Simulation summary

At the DD-PBE0 + transition-state theory with r²SCAN prefactors level, interstitial H in amorphous Ga-Sn-Zn oxide (Ga:Sn:Zn = 1:2:4) (mean over sites) (remark: a learned potential made the glass; not checked against measurements; a larger cell would probably lower r2SCAN's barrier at some sites) shows a log10(rate/s⁻¹) at T = 100 °C, hydroxyl formation from H bound to metal, lowest-barrier hop, defect charge -1 of 2.1, a log10(rate/s⁻¹) at T = 250 °C, hydroxyl formation from H bound to metal, lowest-barrier hop, defect charge -1 of 5.3 and a log10(rate/s⁻¹) at T = 400 °C, hydroxyl formation from H bound to metal, lowest-barrier hop, defect charge -1 of 7.2. According to HSE06 (relaxed in HSE06) + transition-state theory with r²SCAN prefactors, an O vacancy holding one H in amorphous In-Mg oxide (In:Mg = 5:1) (mean over sites) (remark: a learned potential made the glass; not checked against measurements) has a log10(rate/s⁻¹) at T = 100 °C, hydroxyl formation from H bound to metal, lowest-barrier hop, defect charge +1 of -0.8, a log10(rate/s⁻¹) at T = 250 °C, hydroxyl formation from H bound to metal, lowest-barrier hop, defect charge +1 of 3.2 and a log10(rate/s⁻¹) at T = 400 °C, hydroxyl formation from H bound to metal, lowest-barrier hop, defect charge +1 of 5.4. According to HSE06 + transition-state theory with r²SCAN prefactors, one F atom replacing one O atom in amorphous In-Ga-Zn oxide (In:Ga:Zn atomic ratio 1:2:1) (mean value over the sites) (remark: a learned potential made the glass; not checked against measurements; a lower hop is often missed; one hop doesn't show how mobile it is) has a log10(rate/s⁻¹) of the lowest-barrier F hop to a new site, q = +1, T = 100 °C of -10.9, a log10(rate/s⁻¹) of the lowest-barrier F hop to a new site, q = +1, T = 250 °C of -4.0 and a log10(rate/s⁻¹) of the lowest-barrier F hop to a new site, q = +1, T = 400 °C of -0.2. At the HSE06 + transition-state theory with r²SCAN prefactors level, interstitial H in non-crystalline In-Ga oxide of metal ratio In:Ga = 2:1 (mean value over the sites) (remark: a learned potential made the glass; not checked against measurements; only 9 of 32 sites gave a value; in r2SCAN it would probably ionise first at some sites; a larger cell would probably lower r2SCAN's barrier at most sites) shows a log10(rate/s⁻¹) at T = 100 °C, hydroxyl formation from H bound to metal, lowest-barrier hop, defect charge -1 of -1.9 and a log10(rate/s⁻¹) at T = 250 °C, hydroxyl formation from H bound to metal, lowest-barrier hop, defect charge -1 of 2.5. At the HSE06 + transition-state theory with r²SCAN prefactors level, interstitial H in non-crystalline In-Al oxide of metal ratio In:Al = 2:1 (mean value over the sites) (remark: a learned potential made the glass; not checked against measurements; in r2SCAN it would probably ionise first at some sites) shows a common logarithm of the jump frequency in s⁻¹ for the lowest-barrier H migration step among metal cations, charge state -1, at 100 °C of 2.1, a common logarithm of the jump frequency in s⁻¹ for the lowest-barrier H migration step among metal cations, charge state -1, at 250 °C of 5.2 and a common logarithm of the jump frequency in s⁻¹ for the lowest-barrier H migration step among metal cations, charge state -1, at 400 °C of 7.0. At the HSE06 + transition-state theory with r²SCAN prefactors level, an O2_i molecule in a-In-Ga-Zn-O at an In:Ga:Zn atomic ratio of 1:1:2 (mean over sites next to voids) (remark: a learned potential made the glass; not checked against measurements; it may sooner change its charge at most sites; a lower hop is often missed; one hop doesn't show how mobile it is) shows a log10 of the hop frequency (s⁻¹) of O2 over its lowest migration barrier at 100 °C, q = 0 of -12.2, a log10 of the hop frequency (s⁻¹) of O2 over its lowest migration barrier at 250 °C, q = 0 of -5.2 and a log10 of the hop frequency (s⁻¹) of O2 over its lowest migration barrier at 400 °C, q = 0 of -1.3. According to HISS + transition-state theory with r²SCAN prefactors, interstitial hydrogen in amorphous aluminum tin zinc oxide (Al:Sn:Zn = 1:2:4) (mean value over the sites) (remark: a learned potential made the glass; not checked against measurements; a larger cell would probably lower r2SCAN's barrier at some sites) has a log10(rate/s⁻¹) at T = 100 °C, hydroxyl formation from H bound to metal, lowest-barrier hop, defect charge -1 of -1.1, a log10(rate/s⁻¹) at T = 250 °C, hydroxyl formation from H bound to metal, lowest-barrier hop, defect charge -1 of 2.9 and a log10(rate/s⁻¹) at T = 400 °C, hydroxyl formation from H bound to metal, lowest-barrier hop, defect charge -1 of 5.2. According to DD-PBE0 + transition-state theory with r²SCAN prefactors, interstitial H in amorphous InGaZnO4 of low density (5.53 g/cm³) (mean over sites) (remark: a learned potential made the glass; not checked against measurements; leaves out hops that are too fast for the theory, which lowers the mean) has an order of magnitude (log10) of the per-second rate at which the proton moves to another O by its lowest-barrier hop at 400 °C, charge state +1 of 7.8.